{"compound": "dissociative (e,2e) reaction of gas-phase AlH2(NiPr2) leading to neutral AlH2 and structurally rearranged NiPr2⁺", "method": "CCSD(T)//ωB97X-D3(BJ)", "remark": "not checked against measurements", "thermochemical threshold at 0 K [eV]": 8.72}